Crystal, Space group, Case, measured, Functional, Remark, Result
double perovskite Ba2MgTeO6, -, -, -, DFT (r2SCAN), -, Debye velocity vD 3.88 km s⁻¹; fastest elastic wave speed in any crystal direction 6.38 km s⁻¹; minimum sound velocity over all directions 2.93 km s⁻¹; Zac (polycrystalline) 38.7 MRayl; Cahill's glass limit of the phonon thermal conductivity at 300 K 1.10 W/m-K
SrCoO3, C2/m, "u: 10.1, double counting: fixed, kelvin: 600", -, r²SCAN+DMFT at 600 K with U = 10.1 eV and a fixed double counting, -, "spectral weight on magnetic ions normalised to the total at the poorer edge of the DMFT energy gap, assigned 0 if there is no gap or a broad band sets it 0.00 %"
triclinic ordered Ba0.875Sr0.125NiF4, P1, -, -, r²SCAN+U, -, maximum local magnetic moment 1.73 μB; μ_0M_s 0.00 T; energy of the lowest non-ferromagnetic order relative to the ferromagnetic state -30 meV per magnetic atom
NaCl-type LuBi, -, -, -, r²SCANh, -, average volume per atom 29.8 Å3/atom
orthorhombic Mo4O11, Pmc21, -, Mo4O11 (phase not stated): formation enthalpy = -1.94 eV/atom, r²SCAN+U, -, E_f -1.93 eV/atom
orthorhombic LaV3O9, C2221, -, -, HSEsol, -, average volume per atom 15.9 Å3/atom
tetragonal Pb2GeO4, P42/mbc, -, -, G₀W₀@r²SCAN (with r²SCAN's spin-orbit coupling added), -, "calculated Eg^dir (G0W0+SOC) 3.36 eV; calculated ΔEg (direct minus fundamental, SOC-corrected G0W0) 0.03 eV"
Sc2O, P-3m1, (01-12) surface, -, DFT (r2SCAN), -, surface energy σ 1.35 J m-2
cubic Er2HgS4, Fd-3m, -, -, hybrid DFT (HSE06), 4f levels left out, calculated Eg^dir 1.20 eV; calculated band gap including spin-orbit coupling 1.16 eV
orthorhombic In2Te2S, Imm2, -, -, r²SCAN+rVV10, -, G 14 GPa; E-modulus 36 GPa
Ca2Pt3Si5, Ibam, -, -, DFT (r2SCAN), -, incompressibility 132 GPa
tetragonal ScZr2Bi, I-4, -, -, r²SCAN+rVV10, the magnetic order is undecided, maximum local magnetic moment 0.19 μB; μ_0M_s 0.06 T; spin polarization ratio at the Fermi energy (absolute value) 24 %; energy of the lowest non-ferromagnetic order relative to the ferromagnetic state 2 meV per magnetic atom
monoclinic Bi2WO6, C2/m, -, -, r²SCAN+rVV10, -, DOS effective mass of electrons mde 2.93 m₀; hole density-of-states effective mass 6.35 m₀; minimum CB to CB+1 separation ΔE_min around the CBM 0.04 eV; m*e along the lightest axis 1.14 m₀; electron effective mass in the heaviest direction 8.73 m₀; abs(Ec↑ − Ec↓) 0.00 eV
(11-22)-oriented hexagonal Zr3Ti2Ga3 surface, P63/mcm, -, -, DFT (r2SCAN), -, surface energy σ 1.89 J m-2
Ba2Ir3O8, C2/m, -, -, DFT (r2SCAN), -, net magnetization 0.00 μB/atom
(10-11)-oriented trigonal BaCa2Br6 surface, P-31m, -, -, band alignment in G0W0 (on r²SCAN's bands), about 0.7 eV more on a face of like energy, ionisation energy of the most stable surface (G₀W₀) 9.28 eV; electron affinity χ of the lowest-energy surface from G_0W_0 1.85 eV